Calculated properties

two-Si-backed N dangling-bond trap near the Si2N2O-on-Si(001) interface, 3.2 Å into the amorphous Si2N2O from interface 2, total charge 0, reaction: N• + H2 → N-H + H; LC-ωPBE (remark: one path at one site in one model; not checked against measurements); reaction energy at infinite separation of reactants and products -0.72 eV
As3≡Ga• dangling bond near the Al2O3/In0.5Ga0.5As(110) interface, 0.8 Å into the In0.5Ga0.5As from interface 2, the lower (110) face of In0.5Ga0.5As against Al2O3, total charge 0, reaction: Ga• + H2 → Ga-H + H; r²SCAN (remark: one path at one site in one model; may include a change elsewhere in the stack; not checked against measurements); reaction energy at infinite separation of reactants and products 1.58 eV
near-interface Si dangling bond with three O back-bonds at SiO2/Si-strained Si0.75Ge0.25(001), 3.6 Å into the amorphous SiO2 from interface 2, total charge 0, reaction: Si• + HCl → Si-Cl + H; r²SCAN+rVV10 (remark: one path at one site in one model; an end point may not be fully relaxed; not checked against measurements); reaction energy at infinite separation of reactants and products -0.62 eV
SiO2 on Si(110), Si dangling bond (backed by three Si, a centre of the Pb family) near the interface, 0.7 Å into the Si from interface 2, total charge 0, reaction: Si• + H2 → Si-H + H; r²SCAN (remark: one path at one site in one model; the same calculation in HSE06 missed its lab check); reaction energy at infinite separation of reactants and products 1.29 eV
Si_2O≡Si dangling bond near the Si(001)/HfSiO4 interface, 0.6 Å into the Si from interface 2, the lower (001) face of Si against HfSiO4, total charge 0, reaction: Si• + HCl → Si-Cl + H; r²SCAN (remark: one path at one site in one model; an end point may not be fully relaxed; not checked against measurements); reaction energy at infinite separation of reactants and products 0.86 eV
a Si dangling bond (backed by two Ge and one O) near the interface of HfO2/SiO2 on Si0.75Ge0.25(001) strained to Si, 0.4 Å into the Si0.75Ge0.25 from interface 4, the lower (001) face of Si0.75Ge0.25 against SiO2, total charge 0, reaction: Si• + HF → Si-F + H; r²SCAN+rVV10 (remark: one path at one site in one model; an end point may not be fully relaxed; not checked against measurements); reaction energy at infinite separation of reactants and products -0.42 eV
a Ge dangling bond (backed by two O and one Ge) near the interface of GeO2 on Ge(001) (model 2), 1.1 Å into the amorphous GeO2 from interface 1, total charge 0, reaction: Ge• + HCl → Ge-Cl + H; LC-ωPBE (remark: one path at one site in one model; may include a change elsewhere in the stack; not checked against measurements); reaction energy at infinite separation of reactants and products 1.00 eV
Ge_2O≡Ge dangling bond near the Ge(001)/SiO2 interface, 0.6 Å into the Ge from interface 1, total charge 0, reaction: Ge• + HCl → Ge-Cl + H; LC-ωPBE (remark: one path at one site in one model; an end point may not be fully relaxed; may include a change elsewhere in the stack; not checked against measurements); reaction energy at infinite separation of reactants and products 1.61 eV
silicon dangling bond back-bonded to three silicon atoms near the interface of Al2O3 with Si(001), 0.5 Å into the Si from interface 2, the lower (001) face of Si against Al2O3, total charge 0, reaction: Si• + H2 → Si-H + H; HSE (remark: one path at one site in one model; this method missed its lab check); reaction energy at infinite separation of reactants and products 1.06 eV
•Si≡C3 defect near the Al2O3/4H-SiC(0001) interface, 0.8 Å into the 4H-SiC from interface 1, the Si face, (0001), of 4H-SiC against Al2O3, total charge 0, reaction: Si• + HCl → Si-Cl + H; r²SCAN+rVV10 (remark: one path at one site in one model; not checked against measurements); reaction energy at infinite separation of reactants and products -0.09 eV
twofold-coordinated N with a dangling bond (bonded to two Si) near Si3N4/Al0.25Ga0.75N interfaces on polar Al0.25Ga0.75N faces, 2.7 Å into the amorphous Si3N4 from interface 1, the metal face, (0001), of Al0.25Ga0.75N against Si3N4, total charge 0, reaction: N• + H2 → N-H + H; r²SCAN (remark: one path at one site in one model; not checked against measurements); reaction energy at infinite separation of reactants and products -0.04 eV